[HSE06] indium gallium zinc oxide (P2/m), hafnium on the indium site neighboring tungsten on the indium site, ordered alloy: (+3/+2) CTL above the VBM = 2.38 eV, (+3/+2) CTL below the CBM = 0.60 eV
[DD-RSH-CAM] La3CuSiSe7 (P6_3), nitrogen on the selenium site, Wyckoff site 6c, atomic coordinates 0.11, 0.58, 0.73 (remark: further charges may be stable): (+1/0) CTL above the VBM = 0.35 eV, (+1/0) CTL below the CBM = 2.12 eV, (0/−1) CTL above the VBM = 0.88 eV, (0/−1) CTL below the CBM = 1.60 eV
[HSE06] LaCuS2 (P2_1/c), copper interstitial: (+1/0) CTL above the VBM = 2.17 eV, (+1/0) CTL below the CBM = 0.02 eV
[PBE0] wurtzite aluminium nitride (P6_3mc), oxygen on the nitrogen site neighboring a nitrogen interstitial (remark: the host may rearrange around O_N–N_i(+1)): (+1/0) CTL above the VBM = 2.13 eV